First-principles data

| formula | space group | functional | lattice parameter along the a axis [Å] | lattice parameter b [Å] | length of lattice vector c [Å] |
|---|---|---|---|---|---|
| AlNi6Te2 | Cm | r²SCAN | 5.234 | 5.234 | 9.769 |